trigonal HfSi5C5Sn in P3m1 by rev-vdW-DF2 => volume per atom 12.7 Å3/atom
trigonal SnPb2SeTe2 in P-3m1 by PBEsol => volume per atom 30.9 Å3/atom
Al3NP2 in P3m1 by PET-MAD-S 1.6 (machine-learned potential) => volume per atom 16.9 Å3/atom
monoclinic ordered Mg0.2Cd0.8O in Cm by PBEsol => volume per atom 15.2 Å3/atom